r²SCAN predicts that Co5YP2 (Immm, no. 71) has a plasma frequency of 2.47 eV, a rms Fermi velocity of 2.36 ×10⁵ m/s, a resistivity times mean free path of 20.6 ×10⁻¹⁶ Ω m², a lowest plasma frequency of 2.36 eV, a highest plasma frequency of 2.55 eV and a resistivity times mean free path along best axis of 19.1 ×10⁻¹⁶ Ω m².